{"compound": "ordered Sn₀.₁₂₅Ge₀.₄₃₇₅Si₀.₄₃₇₅", "space_group": "Pm", "system": "As_Sn (next to 3 Ge and 1 Si), 1 in 4", "method": "DFT-LDA", "remark": "doubtful: it includes the strain energy of another functional's geometry", "ΔE_sub [eV]": 0.10}
{"compound": "Ba₃Hg₁₀In", "space_group": "C2/m", "system": "Ag_Hg (10-fold site), 1 in 20", "method": "BEEF-vdW", "remark": "doubtful: it includes the strain energy of another functional's geometry", "ΔE_sub [eV]": 0.14}